First-principles data

With DFT (LDA), we obtain for orthorhombic ClF$_{3}$ (Cmc2$_{1}$, orthorhombic) (remark: doubtful: this method may have relaxed the cell to another structure than the given one) a CBM effective mass of 1.63 m₀.
With vdW-DF-cx, we obtain for orthorhombic Zn$_{2}$Mg$_{5}$O$_{7}$ (Immm, orthorhombic) a CBM effective mass of 0.30 m₀.